We ran ωB97X-D3(BJ) on the protonolysis reaction BBr2OCH3(g) + CH3OH(g) → BBr(OCH3)2(g) + HBr(g) and found that its B-O distance (new bond in the first product) is 1.35 Å, its B-O Mayer bond order (new bond in the first product) is 1.37, its Hirshfeld charge on the B in the first product is 0.24 e, its H-Br distance (new bond in the second product) is 1.42 Å and its H-Br Mayer bond order (new bond in the second product) is 0.99.
We ran B3LYP-D4/C-PCM on the intermediate in the aqueous cleavage of the B-O bond of B(OH)2-OSi(OH)3 (a cluster model of borosilicate glass) by HF2⁻ (4 further explicit waters, etchant at 1 mol/L, associative path; at this point: adduct) and found that its B-O distance (bond to the leaving group) is 1.460 Å, its B-F distance (new bond) is 1.452 Å and its angle between the new bond and the bond to the leaving group is 109 degrees.
We ran B3LYP-D4/C-PCM on the first transition state in the aqueous cleavage of the B-O bond of B(OH)2-OSi(OH)3 (a cluster model of borosilicate glass) by HF2⁻ (no further explicit waters, etchant at 1 mol/L, associative path; at this point: B-F forms and H transfer) and found that its B-O distance (bond to the leaving group) is 1.415 Å, its magnitude of the imaginary frequency is 276 cm-1, its B-F distance (forming bond) is 1.884 Å and its angle between the forming bond and the bond to the leaving group is 99 degrees.
When the second intermediate in the aqueous cleavage of the B-O bond of B(OH)F-OSi(OH)3 (a cluster model of borosilicate glass) by water (helped by NH3) (3 further explicit waters, etchant at 1 mol/L, associative path; at this point: adduct) is calculated with B3LYP-D4/C-PCM, the B-O distance (bond to the leaving group) is 1.453 Å.